Simulation summary

## KTbS2 [R-3m], (11-20) surface plane, 4.0 Å slab
PBEsol results
ionization potential: 3.9 eV

## ZnAlSbTe [R3m], (11-20) surface plane, 6.5 Å slab
TM results
ionization potential: 5.1 eV

## Mg2RuH6 [Fm-3m], (111) surface plane, 3.8 Å slab
vdW-DF-C09 results
ionization potential: 5.3 eV

## Ag2GeS2Te [Imm2], (100) surface plane, 4.1 Å slab
SG4 results
ionization potential: 5.2 eV

## KMnF4 [P21/c], (010) surface plane, 11.5 Å slab
BEEF-vdW results
ionization potential: 5.6 eV

## RaSnF6 [R-3], (11-20) surface plane, 11.3 Å slab
HSE06 results
ionization potential: 10.8 eV

## RbK2Bi [P-6m2], (11-20) surface, 12.4 Å film
HISS+SOC results
ionization potential: 2.4 eV

## Pb2Sn4S3Se3 [P2/m], (110) surface plane, 3.6 Å slab
r2SCAN+rVV10 results
ionization potential: 4.7 eV

## Al6PAs5 [C2], (100) surface plane, 6.0 Å slab
HSE06 results
ionization potential: 5.9 eV

## SnGeSi [Imma], (010) surface plane, 8.4-Å-thick slab passivated with hydrogen
LDA results
ionization potential: 4.0 eV

## MgHg2SeTe2 [Cm], (010) surface, 6.8 Å film
PBEsol+D3 results
ionization potential: 5.3 eV

## BaSrNCl [R3m], (11-20) surface, 11.8 Å film
r2SCAN results
ionization potential: 2.3 eV